Calculated properties

* CoNiCuAl3 in P4mm, Au substituting for Ni, 1 in 4: DFT-r2SCAN substitution energy E_sub 1.07 eV
* BaGeP₂ in I-42d, no. 122: DFT-PBEsol elastic stiffness c33 53.06 GPa, elastic stiffness c44 19.39 GPa, Poisson's ratio (Voigt–Reuss–Hill average) 0.300, speed of sound (longitudinal, polycrystalline) 4.293 km/s, transverse wave speed c_T in a polycrystalline solid 2.295 km/s, Debye temperature from elastic constants 260.1 K
* Ga4AlN2As3 in R3m, (11-20) surface, 5.5 Å film: BEEF-vdW E_vac − E_VBM 5.28 eV
* CaCu₂Zn₂ in I4/mmm, no. 139, (100) surface plane, d_slab = 8.2 Å: HSEsol (remark: doubtful: it includes the strain energy of another functional's geometry) E_surf 0.99 J/m^2
* In5NP3As in R3m, (11-20) surface, 4.1 Å film: DFT-HSE06 E_vac − E_VBM 5.88 eV
* YHfCu₄ in P4/mmm, no. 123: r2SCAN+SOC DOS within ~0.2 eV of E_F 0.388 states/eV per atom
* SnAu in Pm-3m, no. 221, (110) surface plane, d_slab = 7.4 Å: PBEsol+D3(BJ) (remark: doubtful: it includes the strain energy of another functional's geometry) E_surf 1.17 J/m^2
* HfZrNi₃ in Cmc2₁, no. 36: PET-OMat-S (machine-learned potential) incompressibility 154 GPa
* Na₅HCl₃F in Cm, no. 8: DFT-r2SCAN heat of formation -1.86 eV per atom
* SrCa₅Ag₆ in P2/m, no. 10, neutral silver vacancy (next to 6 Ag, 6 Ca and 2 Sr), 24-atom cell, chemical potentials of the pure elements: BEEF-vdW (remark: doubtful: it includes the strain energy of another functional's geometry) E_f 0.80 eV
* Hf₂TaSe₆, neutral tantalum-on-hafnium antisite defect in a sheet, 36-atom cell, chemical potentials of the pure elements: r2SCAN+SOC (remark: doubtful: it includes the strain energy of another functional's geometry) E_f 1.84 eV
* PtAg₂Cu₃ in Pmmm, no. 47: EAM (force field) (remark: without LO-TO splitting) maximum zone-center phonon frequency (no LO-TO splitting) 216 cm^-1